Simulation summary

According to LAK on r2SCAN geometries, a Zn atom (bonded to 4 O at 1.90 to 2.03 Å) in amorphous gallium-zinc oxide (1:2 Ga:Zn) (defect-free quenched configuration #2) (remark: such values missed their lab check; a learned potential made the glass) has a quadrupole coupling C_Q of ⁶⁷Zn of 20.4 MHz.
According to r2SCAN+rVV10, hydroxyl-terminated monoclinic-phase HfO₂(001) carrying 7.6 bridging OH groups per nm², after 0.9 OH groups per nm² were each replaced by one Br (1.05 nm^2 surface supercell) has a mean Bader charge before the modification (surface Hf bonded to 1 Br of the added atoms) of 2.69 e, a mean Bader charge after the modification (surface Hf bonded to 1 Br of the added atoms) of 2.72 e, a mean length of the intact back bonds to O before the modification (surface Hf bonded to 1 Br of the added atoms) of 2.093 Å and a mean length of the intact back bonds to O after the modification (surface Hf bonded to 1 Br of the added atoms) of 2.126 Å.
At the HSE06 ΔSCF level, an O atom (bonded to 2 Ga at 1.86 to 1.98 Å and 1 In at 2.22 Å; 2.5 Å from the defect's centre; 2.4 Å into the amorphous InGa3Zn2O8 from the interface) at an O vacancy (charge +2; 2.5 Å into the amorphous InGa3Zn2O8 from the interface) in a stack of all-amorphous HfO₂-on-InGa₃Zn₂O₈ stack (remark: atoms' shifts narrowly missed their lab check; one small model of the interface; includes a wider rearrangement of the stack) shows a core-level O 1s binding-energy shift (relative to the mean line inside the amorphous InGa3Zn2O8 without the defect) of 0.08 eV.
According to DFT (r2SCAN), Ni2Ga3 in P-3m1 (remark: not checked against measurements) has an electron-phonon coupling constant λ of 0.178, a transport electron-phonon coupling constant λ_tr (along a) of 0.196, a transport electron-phonon coupling constant λ_tr (along c) of 0.174 and a logarithmic average phonon energy ω_log of 18.8 meV.